{"formula": "YSc2Ni3", "case": "(110)-oriented film, around 9 angstroms thick, outermost scandium swapped out for hafnium", "xc": "HISS", "work function φ [eV]": 3.40}
{"formula": "ordered Mn2Ga0.5Al2.5", "sg": "C2/m, No. 12", "case": "(100) surface plane, 11.8 Å thick film", "xc": "BLYP", "work function φ [eV]": 4.11}
{"formula": "tetragonal triuranium silicide", "case": "(101) surface plane, 4.8 Å thick film", "xc": "PBEsol+SOC", "work function φ [eV]": 3.75}
{"formula": "La3Pt2Cu4", "case": "(001)-oriented film, approximately 8 Å in thickness, {10-11}-oriented with respect to the parent hexagonal axes", "xc": "MVS", "work function φ [eV]": 3.11}
{"formula": "Pd8Al", "sg": "I4/mmm, No. 139", "case": "(001) surface plane, 3.9 Å thick film", "xc": "SG4", "work function φ [eV]": 4.89}
{"formula": "scandium digermanide", "sg": "Cmcm, No. 63", "case": "(001) surface plane, 3.8 Å thick film", "xc": "r²SCAN+SOC", "work function φ [eV]": 3.80}
{"formula": "Mg3Y3AgZn2", "sg": "P-62m", "case": "(10-10) surface, 6.5 Å film", "xc": "hybrid DFT (HSE06)", "work function φ [eV]": 2.92}
{"formula": "PdIn4", "sg": "P4/nbm, No. 125", "case": "(101) surface plane, 8.5 Å thick film", "xc": "DFT (r2SCAN)", "work function φ [eV]": 4.22}
{"formula": "TiIrAl2", "sg": "I-4m2, No. 119", "case": "(100) surface plane, 11.7 Å thick film", "xc": "DFT (r2SCAN)", "work function φ [eV]": 4.38}
{"formula": "Y3PtPd2In3", "sg": "P-62m, No. 189", "case": "(10-10) surface plane, 13.1 Å thick film", "xc": "GAM", "work function φ [eV]": 3.34}
{"formula": "V4Pd", "sg": "Fmmm, No. 69", "case": "(010) surface plane, 4.2 Å thick film", "xc": "DFT (PBEsol)", "work function φ [eV]": 4.77}
{"formula": "Ca5PdAg4", "sg": "P4/mmm, No. 123", "case": "(101) surface plane, 10.6 Å thick film", "xc": "HISS", "work function φ [eV]": 3.18}
{"formula": "LaYAl2", "sg": "P4/mmm, No. 123", "case": "(110) surface plane, 20.6 Å thick film", "xc": "r²SCAN+rVV10", "work function φ [eV]": 3.07}
{"formula": "ScHfTe4", "sg": "P2/m, No. 10", "case": "isolated sheet, number of layers: 3", "xc": "DFT (r2SCAN)", "work function φ [eV]": 5.68}
{"formula": "PtTa2S2Se4", "case": "isolated sheet", "xc": "AM05", "work function φ [eV]": 5.29}
{"formula": "YCuIn", "sg": "P-62m", "case": "(10-10) surface, 19.3 Å film", "xc": "DFT (r2SCAN)", "work function φ [eV]": 3.35}